Computed values

Within HISS, a (110)-oriented film of B4CO4 (about 12 Å thick (on the ordered crystal's own axes), with S for the outermost O) is found to have an ionization energy of 7.4 eV.

The (100) surface of RbKSb2S4 (space group C2) (15.2 Å film) was studied in AM05, where its ionization energy equals 4.2 eV.

The (100) face of monoclinic BaMoO4 (barium molybdate(VI)) (space group #11) (13.8 Å film) was studied in DFT (PBEsol), where its ionization energy equals 6.2 eV.

the trigonal Y2CN2O2(11-20) surface (space group #164) (7.4 Å film) was studied in r²SCAN+rVV10, where its ionization energy equals 4.8 eV.